DFT results

According to HSE06, CuKH2 in C2/m, monoclinic (+2% uniaxial strain along [001]) has a calculated smallest direct gap of 2.573 eV.

At the MGGAC level, Na3Ba2CaP2Bi in Amm2, orthorhombic shows a calculated smallest direct gap of 1.486 eV.